Q: What does LDA (CP2K, on a learned potential's structure) give for a Σ9(221) grain boundary in Cu with substitutional S at the tight site?
A: The resistance-area product is 0.6357 fΩ m².

Task: estimate the LDA (SIESTA, unrelaxed, basis: double-ζ polarised) result for a (11-23) GB in Ru.
Answer: resistance-area product 0.6329 fΩ m²

Task: estimate the r2SCAN (our DFT code, on a learned potential's structure) result for a Σ5(210) Mo GB with S_Mo at the compressed site.
Answer: resistance-area product 1.286 fΩ m²